First-principles data

Ca1 O3 Pb1 (R-3, #148) (same cell size and shape as CaSnO3) was studied in DFT-PBEsol, where its εs equals 11.4.
Within DFT-PBEsol, B2S3 (Cmc21) (-0.5% uniaxial strain along [100]) is found to have an εs of 8.6.
Within DFT-PBEsol, Ge1 O8 Si2 Sn1 (Cmm2, #35) is found to have an εs of 14.3.
monoclinic ZnWO4 (+1.2% strain applied along the [001] axis) was studied in DFT-PBEsol, where its εs equals 19.5. Measurements on unstrained ZnWO4 (P2/c) find a static permittivity of 16.6.
Within DFT (r2SCAN), Cd1 Cu2 S4 Ti1 (I-42m, #121) (-0.5% strain applied along the [100] axis) (remark: doubtful) is found to have an εs of 13.1.
F3 S1 Se2 Y3 (R32, #155) was studied in DFT-PBEsol, where its εs equals 17.8.
Within DFT (r2SCAN), Al2 Be1 Se3 Te1 (P1, #1) is found to have an εs of 8.4.
Within DFT-PBEsol, O6 Pb1 Sr1 Te1 (P312, #149) is found to have an εs of 11.0.
Within DFT-PBEsol, Hf1 Mg1 O3 (R-3, #148) is found to have an εs of 14.6.
H1 K1 Rb2 Te1 (P4/mmm, #123) (+3% [100] uniaxial strain, lateral dimensions fixed) was studied in r2SCAN+D3(BJ)-ATM, where its εs equals 12.2.
Within DFT-PBEsol, zircon-type LuVO4 (I41/amd, #141) (+1% strain applied along the [110] axis) is found to have an εs of 12.1.
Within DFT-PBEsol, Cs2 F6 Pd1 (P-3m1, #164) is found to have an εs of 7.0.
Al5 As1 P1 Sb3 (Imm2, #44) (under 1 GPa pressure) was studied in DFT (r2SCAN) (remark: doubtful), where its εs equals 11.0.
Within DFT (r2SCAN), Cl4 Cs2 Sr1 (I4/mmm, #139) (same cell size and shape as Cs2CaCl4) is found to have an εs of 8.8.
Na2 S4 Sb1 Sc1 (P2/m, #10) was studied in DFT-PBEsol, where its εs equals 26.5.
Within DFT-PBEsol, Al2 In1 N4 Sc1 (P2/m, #10) is found to have an εs of 32.4.